DFT results

## amorphous mixed oxide of indium, gallium and zinc in the atomic proportions 1:4:1, Zn atom (bonded to 4 O; to 5 O without the defect; 2.21 Å from the defect) at an O vacancy (charge 0; the missing O was bonded to 2 Ga and 1 Zn; nearest metals Ga at 1.5 Å, Ga at 1.6 Å, Zn at 2.2 Å, Zn at 3.6 Å and Zn at 3.6 Å)
r²SCAN results
remark: not checked against measurements; a learned potential made the glass; with the core hole its sign may differ
initial-state chemical shift of the Zn 1s binding energy from its mean in the defect-free film: 0.19 eV
Zn 1s BE shift (initial state only, same atom, defective minus pristine): 0.73 eV

## a-Ga-Zn-O (cation ratio Ga:Zn = 1:1), Zn atom (bonded to 4 O; 3.82 Å from the defect) at an O vacancy holding one H (charge -1; as H on metal; the missing O was bonded to 2 Ga and 1 Zn; nearest metals Zn at 1.7 Å, Ga at 1.7 Å, Ga at 2.1 Å, Zn at 3.4 Å and Ga at 3.5 Å)
r²SCAN results
remark: not checked against measurements; a learned potential made the glass; metals trap two of the electrons; without the cell's charged background, about 0.2 eV higher per unit of positive charge; with the core hole its sign may differ
initial-state chemical shift of the Zn 1s binding energy from its mean in the defect-free film: 0.10 eV
Zn 1s BE shift (initial state only, same atom, defective minus pristine): -0.30 eV

## a-In-Zn-O (cation ratio In:Zn = 1:5), Zn atom (bonded to 4 O; 2.32 Å from the defect) at an O vacancy holding two H (charge +2; as one H on metal and a hydroxyl; the missing O was bonded to 4 Zn; nearest metals Zn at 1.7 Å, Zn at 2.0 Å, Zn at 2.2 Å, Zn at 2.6 Å and In at 3.1 Å)
r²SCAN results
remark: not checked against measurements; a learned potential made the glass; includes a lasting rearrangement of the glass; without the cell's charged background, about 0.2 eV higher per unit of positive charge; with the core hole its sign may differ
initial-state chemical shift of the Zn 1s binding energy from its mean in the defect-free film: 0.08 eV
Zn 1s BE shift (initial state only, same atom, defective minus pristine): 0.18 eV

## amorphous In-Ga-Zn oxide (In:Ga:Zn = 1:3:6), Zn atom (bonded to 4 O and 1 H; to 4 O without the defect; 1.83 Å from the defect) at interstitial H (charge -1; as H on metal; nearest metals Zn at 1.6 Å, Zn at 1.8 Å, Ga at 2.5 Å, Zn at 3.1 Å and Zn at 3.3 Å)
r²SCAN results
remark: not checked against measurements; a learned potential made the glass; usually not the lowest form at this charge; without the cell's charged background, about 0.2 eV higher per unit of positive charge; with the core hole its sign may differ
initial-state chemical shift of the Zn 1s binding energy from its mean in the defect-free film: -0.09 eV
Zn 1s BE shift (initial state only, same atom, defective minus pristine): -0.31 eV